We ran B1WC on Hf2PtSe4Te2 [Cm] and found that its calculated VBM–CBM gap is 0.84 eV.
When NiMoF₆ (nickel molybdenum fluoride) [R3̄] is calculated with PBEsol0, the magnetic moment per atom is 0.00 μB/atom.